DFT results

According to rev-vdW-DF2, the band of the Si-H stretch of SiH bonded to three Si (3 modes per cell) at the reacting site before the step Si-H* + CoCp2 → Si-C5H5* + CoH(C5H5) on Si(100)-(2×1), with one H on each dimer atom (1.2 nm² cell) has a mean length of the stretching bonds of 1.505 Å.
At the DFT (PBEsol) level, the band of the O-H stretch of hydrogen-bonded OH bonded to Hf and Si (one mode per cell) at the reacting site before the step O-HfCl3* + iPrOH → O-HfCl2(OiPr)* + HCl (earlier: HfCl4 binds at O-H and loses Cl as HCl) on α-cristobalite SiO2(101) with 4.9 single silanols per nm² (1.6 nm² cell) shows a mean length of the stretching bonds of 0.998 Å.
At the rev-vdW-DF2 level, the band of the antisymmetric Mo-Cl stretch of Cl bonded to Mo (one mode per cell) at the reacting site after the step N-MoCl4* + NH3 → N-MoCl3(NH2)* + HCl (earlier: MoCl5 binds at N-H and loses Cl as HCl; one surface proton had also moved) on β-Si3N4(0001) with 6.0 NH2 and 6.0 NH per nm² (1.5 nm² cell) (remark: the product may have lower forms) shows a mean length of the stretching bonds of 2.378 Å.
At the r2SCAN+rVV10 level, the band of the Al-O stretch of O bonded to three Al and Hf (mixed with the Hf-O stretch of O bonded to Al and Hf; symmetric Hf-O stretch of O bonded to three Al and Hf; one mode per cell) at the reacting site after the step HfCl3* → HfCl2* + Cl* (earlier: HfCl4 dissociates at its bond to Cl) on bare α-Al2O3(0001) slab (1.4 nm² supercell) (remark: other bonds also changed, which the equation doesn't show; the product may have lower forms) shows a mean length of the stretching bonds of 1.853 Å, a Cartesian force constant between the bond's two atoms (along the bond) of 6.9 eV/Å² and a share of the named motion in the band of 33 %.
According to r2SCAN+rVV10, the band of the Si-O stretch of OH bonded to Si (mixed with the bend of OH bonded to Si; motion of the slab's own bonds; the higher in wavenumber of 2 such; one mode per cell) at the reacting site before the step O-H* + Hf(NMe2)4 → O-Hf(NMe2)3* + HNMe2 on Si0.5Ge0.5(100) with OH bonded to each dimer's Si and H bonded to its Ge, alternating from side to side along the dimer row (1.2 nm² supercell) (remark: one random arrangement of the alloy) has a mean length of the stretching bonds of 1.659 Å, a Cartesian force constant between the bond's two atoms (along the bond) of 24.4 eV/Å² and a share of the named motion in the band of 47 %.
At the DFT (PBEsol) level, the band of the Hf-F stretch of F bonded to Hf and W (mixed with the antisymmetric W-F stretch of F bonded to Hf and W; skeletal bend at W bonded to five F and two O; the lower in wavenumber of 2 such; one mode per cell) at the reacting site after the step O-H* + WF6 → O-WF5* + HF on hydroxylated (-111) surface of monoclinic HfO2 with 2.3 terminal OH/nm² and 2.3 bridging OH/nm² (1.3 nm² supercell) (remark: other bonds also changed, which the equation doesn't show; the product may have lower forms) shows a mean length of the stretching bonds of 2.122 Å.
According to r2SCAN+rVV10, the band of the symmetric C-H stretch of CH3 bonded to N (3 modes per cell) at the reacting site after the step Ta(NMe2)5 → Ta(NMe2)4* + NMe2* on bare (0001)-oriented Ru (1.0 nm² supercell) (remark: the product may have lower forms) has a mean length of the stretching bonds of 1.103 Å and a Cartesian force constant between the bond's two atoms (along the bond) of 26.6 eV/Å².
According to r2SCAN+rVV10, the band of the Hf-O stretch of O bonded to Hf and three La (mixed with the La-O stretch of O bonded to Hf and three La; one mode per cell) at the reacting site after the step O-H* + HfCl4 → O-HfCl3* + HCl on hydroxylated hexagonal La2O3(0001) surface with 10.0 OH/nm² (1.2 nm² supercell) (remark: one of several forms of this termination; the product may have lower forms) has a mean length of the stretching bonds of 1.951 Å, a Cartesian force constant between the bond's two atoms (along the bond) of 15.9 eV/Å² and a share of the named motion in the band of 56 %.
At the rev-vdW-DF2 level, the band of the symmetric Al-Si stretch of Si bonded to three Al and two C (mixed with the motion of the slab's own bonds; one mode per cell) at the reacting site after the step SiMe3* → SiMe2* + Me* (earlier: SiMe3(NMe2) dissociates at its bond to NMe2) on bare (111)-oriented Al (1.1 nm² supercell) (remark: the product may have lower forms) shows a mean length of the stretching bonds of 2.678 Å.
According to DFT (PBEsol), the band of the Ge-O stretch of OH bonded to Ge (3 modes per cell) at the reacting site after the step O-H* + SiMe3(NMe2) → O-SiMe3* + HNMe2 on Ge(100)-(2×1), with one OH and one H on each dimer, and every OH on the same side of the row (1.3 nm² cell) (remark: the product may have lower forms) has a mean length of the stretching bonds of 1.816 Å.
According to DFT (PBEsol), the band of the symmetric C-H stretch of CH3 bonded to Al (the higher in wavenumber of 2 such; one mode per cell) at the reacting site before the step AlMe2* → AlMe* + Me* (earlier: AlMe3 monomer dissociates at its bond to Me) on bare amorphous InGaZnO4 (1.2 nm² supercell) (remark: one small patch, and a learned potential made the glass) has a mean length of the stretching bonds of 1.105 Å.
At the DFT (PBEsol) level, the band of the C-H stretch of CH2 bonded to two Mo and O (the higher in wavenumber of 2 such; one mode per cell) at the reacting site after the step OMe* → H2C=O* + H* (earlier: OMe is adsorbed alone) on bare (110)-oriented Mo (1.1 nm² supercell) (remark: the product may have lower forms) shows a mean length of the stretching bonds of 1.109 Å.